crystal & case & functional & remark & result \\
\hline
clean ruthenium (0001) surface & reaction BCl3 → BCl2* + Cl* (dissociative adsorption), in-plane supercell area 1.01 nm² & r2SCAN+rVV10 & - & Bader charge of the reacting Ru atom at the transition state 0.07 e; Bader charge of the reacting B atom at the transition state 1.09 e; Bader charge of the reacting Cl atom at the transition state -0.49 e \\
β-Si3N4(0001) with 6.0 NH2 and 6.0 NH per nm² & reaction N-H* + Si2Cl6 → N-Si(SiCl3)Cl2* + HCl (first ligand exchange; SiCl3 = trichlorosilyl), 1.50 nm² cell & RPBE//r2SCAN+rVV10 & not checked against measurements & adsorption energy before reaction (negative if bound) 0.84 eV \\
amorphous SiO2 surface at a coverage of 4.1 OH per nm² & F atom (in C2F3O2; bonded to C; one of 3 alike) of the adsorbed product of the step OH* + CF3COOH → O2CCF3* + H2O, areal coverage of 0.69 per square nanometer & r2SCAN on r2SCAN+rVV10 geometries & one small patch, and a learned potential made the glass; the surface is metastable, as it has a lower form; the product may have lower forms & Bader charge of F (ground state) -0.65 e; Bader charge of F (with the core hole, counting its charge) 0.08 e; adsorbate's gain of Bader electrons with the core hole (which overstates the charge transfer) 0.06 \\
Tc–Os pair (neutral atoms, isolated) & lowest state identified, atoms colliding head-on, vs. initial relative kinetic energy & scalar-relativistic PBE0 & not checked against measurements; lacks spin-orbit coupling, which matters here & distance of closest approach (at 1 eV) 1.681 Å; distance of closest approach (at 3 eV) 1.633 Å; distance of closest approach (at 10 eV) 1.523 Å; distance of closest approach (at 30 eV) 1.369 Å; distance of closest approach (at 100 eV) 1.158 Å \\